Computed values

[harmonic transition-state theory on RPBE//rev-vdW-DF2] CCCC(a) → CCC(a) + C(a) on a tetragonal WSi2(112) slab terminated by Si (remark: the surface itself rearranges): log10 k_fwd (s⁻¹) at 200 °C = -0.7, log10 k_fwd (s⁻¹) at 300 °C = 1.9, log10 k_fwd (s⁻¹) at 400 °C = 3.7, log10 kb (s⁻¹ per site, unit coverages) at 300 °C = 2.2
[HISS] ZB InP, manganese substituting for indium, spin state with total moment 4 μB for defect charge 0 and 5 μB for defect charge -1 (remark: from an extrapolated curve; such values missed their lab check): relaxation energy in charge state 0, from the equilibrium geometry of charge state -1 = 0.06 eV, S (q = 0, from the q = -1 geometry) = 3.1